First-principles data

| compound | symmetry | functional | result |
|---|---|---|---|
| PtTi2Te6 | P-31m | r2SCAN+rVV10 | unscreened free-electron (Drude) plasma energy 1.54 eV; lowest principal unscreened plasma frequency 0.27 eV; lowest plasmon energy 17.54 eV; total solar absorptance of an opaque surface 56 %; fraction of daylight transmitted by a 10-nm-thick film 33 %; hyperbolic bandwidth 0.00 eV |
| Rb2MoS4 | Pnma | r2SCAN+rVV10 | Rb 4p orbital occupancy per atom 6.0; band center ε_4p − E_VBM of occupied Rb states -9.87 eV; Mo 4d orbital occupancy per atom 4.9; S 3p orbital occupancy per atom 4.6; band center ε_3p − E_VBM of occupied S states -1.74 eV |
| U3Fe2Si7 | Cmmm | r²SCAN | ωp 1.55 eV; vF,rms 1.87 ×10⁵ m/s; figure of merit ρ0λ 44.3 ×10⁻¹⁶ Ω m²; ωp,min 1.13 eV; largest principal value of ωp 2.04 eV; ρλ along the most favorable axis 26.1 ×10⁻¹⁶ Ω m² |
| K3YTa2O8 | P-3m1 | r²SCAN | valence-band separation Ev1 − Ev2 0.00 eV |
| Ni3Ga2Al | P4/mmm | r²SCAN | interband ε2 at 3 eV 9.0; interband ε2 at 5 eV 7.4 |
| Ti3Ni12Zn | P4/mmm | r²SCAN | density of states at the Fermi energy 0.34 per eV per atom |
| Y3HfZr2N6 | C2/m | r²SCAN | C46 14.6 GPa |
| Ca3Ag4Ga4 | Immm | r²SCAN | interband ε2 at 0.5 eV 93; interband ε2 at 0.75 eV 49; interband ε2 at 1 eV 27; interband ε2 at 1.25 eV 18; interband ε2 at 1.5 eV 13; interband ε2 at 2 eV 8.8 |
| CsNa2CuS2 | I4/mmm | r2SCAN with spin–orbit coupling | spin-orbit-induced spin splitting in the valence band 0.00 meV; valence-band spin-splitting constant 0.00 eV Å; conduction-band spin splitting 0.00 meV; spin-splitting parameter α of the conduction band 0.00 eV Å |
| C12H14Br2I4N2Pb | P21/c | r2SCAN+rVV10 | average partial charge on nitrogen by Bader partitioning -1.16 e; average partial charge on hydrogen by Bader partitioning 0.25 e; average partial charge on lead by Bader partitioning 1.01 e; average partial charge on carbon by Bader partitioning 0.03 e; average partial charge on iodine by Bader partitioning -0.61 e; average partial charge on bromine by Bader partitioning -0.08 e |
| YZrNi10 | Pmmm | r²SCAN | average volume per atom 12.9 Å³ per atom |
| Pd7GeSb2 | I4/mmm | r²SCAN | density of states at the Fermi energy 0.23 per eV per atom |
| MgZrNiCu | F-43m | r²SCAN | bulk modulus K 119 GPa |
| Cu3In | Pmmn | r²SCAN | principal EFG component Vzz at the In site -1.55 ×10²¹ V/m²; EFG asymmetry (In) 0.58; magnitude of e²qQ/h at the In site 28.9 MHz; maximum indium nuclear quadrupole resonance (NQR) frequency 4.68 MHz |
| GeO2 | I-42d | r2SCAN shifted to the HSE06 gap | direct-transition absorption onset at α = 1 × 10⁴ cm⁻¹ 6.10 eV; theoretical energy difference ΔE (absorption onset minus band gap) 0.32 eV; direct-transition absorption onset at α = 10 × 10⁴ cm⁻¹ 6.46 eV; direct-transition absorption coefficient α(589 nm) 0.00 per μm; ideal solar cell efficiency for a 0.5 μm thick absorber with direct absorption only 0.0 % |
| MgPd2Au3 | P-1 | r²SCAN | Fermi-level density of states g(EF) in the presence of SOC 0.32 per eV per atom |